According to PBEsol, Lu5ScIrO12 (P1) has a longitudinal sound speed in the polycrystalline material of 5.275 km s⁻¹, a transverse elastic wave velocity in the polycrystal of 2.790 km s⁻¹ and an elastic Debye temperature θD of 401.6 K. According to PBEsol, MgSc2Mn (P4/mmm) has a longitudinal sound speed in the polycrystalline material of 5.520 km s⁻¹, a transverse elastic wave velocity in the polycrystal of 3.049 km s⁻¹ and an elastic Debye temperature θD of 377.4 K. At the PBEsol level, Ir2MnTe6 (No. 12) shows a longitudinal sound speed in the polycrystalline material of 3.792 km s⁻¹, a transverse elastic wave velocity in the polycrystal of 2.256 km s⁻¹ and an elastic Debye temperature θD of 260.8 K. According to PBEsol, Ca3PBrCl2 (No. 123) has a longitudinal sound speed in the polycrystalline material of 5.392 km s⁻¹, a transverse elastic wave velocity in the polycrystal of 3.187 km s⁻¹ and an elastic Debye temperature θD of 353.5 K. At the PBEsol level, Nb3WPt2Al6 (No. 160) shows a longitudinal sound speed in the polycrystalline material of 6.130 km s⁻¹, a transverse elastic wave velocity in the polycrystal of 3.602 km s⁻¹ and an elastic Debye temperature θD of 479.8 K. According to SevenNet-l3i5 (machine-learned potential), SnGe3Si3C (No. 6) has a longitudinal sound speed in the polycrystalline material of 5.145 km s⁻¹, a transverse elastic wave velocity in the polycrystal of 2.704 km s⁻¹ and an elastic Debye temperature θD of 329.2 K. At the PET-OMat-S (machine-learned potential) level, B8P6SbAs (No. 38) shows a longitudinal sound speed in the polycrystalline material of 9.027 km s⁻¹, a transverse elastic wave velocity in the polycrystal of 5.838 km s⁻¹ and an elastic Debye temperature θD of 817.1 K. At the PBEsol+D3 level, SrPo (Fm-3m) shows a longitudinal sound speed in the polycrystalline material of 3.201 km s⁻¹, a transverse elastic wave velocity in the polycrystal of 1.842 km s⁻¹ and an elastic Debye temperature θD of 181.8 K. At the PET-OMAD-S (machine-learned potential) level, Ga3Al3SbP2As3 (Cm) shows a longitudinal sound speed in the polycrystalline material of 5.263 km s⁻¹, a transverse elastic wave velocity in the polycrystal of 2.994 km s⁻¹ and an elastic Debye temperature θD of 349.7 K. At the r2SCAN level, AgIrAu10 (No. 2) shows a longitudinal sound speed in the polycrystalline material of 3.260 km s⁻¹, a transverse elastic wave velocity in the polycrystal of 1.215 km s⁻¹ and an elastic Debye temperature θD of 159.0 K. At the PBEsol level, Zr6AlGaP (No. 174) shows a longitudinal sound speed in the polycrystalline material of 5.690 km s⁻¹, a transverse elastic wave velocity in the polycrystal of 3.115 km s⁻¹ and an elastic Debye temperature θD of 383.3 K. At the PBEsol level, Mn2PtCu (No. 22) (remark: not the ground state) shows a longitudinal sound speed in the polycrystalline material of 4.620 km s⁻¹, a transverse elastic wave velocity in the polycrystal of 2.409 km s⁻¹ and an elastic Debye temperature θD of 338.6 K. At the MACE-MPA-0 (machine-learned potential) level, MgScPtAu (No. 216) shows a longitudinal sound speed in the polycrystalline material of 3.501 km s⁻¹, a transverse elastic wave velocity in the polycrystal of 1.565 km s⁻¹ and an elastic Debye temperature θD of 201.1 K. According to MACE-MPA-0 (machine-learned potential), Al3In2GaP4As2 (No. 8) has a longitudinal sound speed in the polycrystalline material of 5.686 km s⁻¹, a transverse elastic wave velocity in the polycrystal of 3.005 km s⁻¹ and an elastic Debye temperature θD of 349.5 K. At the MACE-MPA-0 (machine-learned potential) level, In5GaP4Sb2 (No. 8) shows a longitudinal sound speed in the polycrystalline material of 4.204 km s⁻¹, a transverse elastic wave velocity in the polycrystal of 2.194 km s⁻¹ and an elastic Debye temperature θD of 239.3 K. At the PBEsol level, Zr3Sc3Sn2 (No. 69) shows a longitudinal sound speed in the polycrystalline material of 4.791 km s⁻¹, a transverse elastic wave velocity in the polycrystal of 2.530 km s⁻¹ and an elastic Debye temperature θD of 302.8 K. At the PBEsol level, RuZn4Cd2 (No. 139) shows a longitudinal sound speed in the polycrystalline material of 4.521 km s⁻¹, a transverse elastic wave velocity in the polycrystal of 2.384 km s⁻¹ and an elastic Debye temperature θD of 311.5 K. According to PBEsol, VPd5 (Cmmm) has a longitudinal sound speed in the polycrystalline material of 5.284 km s⁻¹, a transverse elastic wave velocity in the polycrystal of 2.660 km s⁻¹ and an elastic Debye temperature θD of 366.6 K. At the PBEsol level, GaAl2AsSb2 (Cm) shows a longitudinal sound speed in the polycrystalline material of 4.730 km s⁻¹, a transverse elastic wave velocity in the polycrystal of 2.674 km s⁻¹ and an elastic Debye temperature θD of 295.7 K. According to Hartree-Fock, NaAg3ZrSe4 (No. 215) has a longitudinal sound speed in the polycrystalline material of 2.380 km s⁻¹, a transverse elastic wave velocity in the polycrystal of 1.218 km s⁻¹ and an elastic Debye temperature θD of 124.1 K. According to MACE-MPA-0 (machine-learned potential), Ca3Cu4Ga4 (No. 217) has a longitudinal sound speed in the polycrystalline material of 4.309 km s⁻¹, a transverse elastic wave velocity in the polycrystal of 2.218 km s⁻¹ and an elastic Debye temperature θD of 274.3 K. At the MACE-MPA-0 (machine-learned potential) level, ordered Sn0.5Si2.5N4 (No. 6) shows a longitudinal sound speed in the polycrystalline material of 8.726 km s⁻¹, a transverse elastic wave velocity in the polycrystal of 4.761 km s⁻¹ and an elastic Debye temperature θD of 700.4 K. At the HSE06 level, NaCl-type BaPo shows a longitudinal sound speed in the polycrystalline material of 2.784 km s⁻¹, a transverse elastic wave velocity in the polycrystal of 1.597 km s⁻¹ and an elastic Debye temperature θD of 147.1 K. According to PBEsol, Pt6Al7InSi (No. 1) has a longitudinal sound speed in the polycrystalline material of 5.052 km s⁻¹, a transverse elastic wave velocity in the polycrystal of 2.680 km s⁻¹ and an elastic Debye temperature θD of 352.4 K.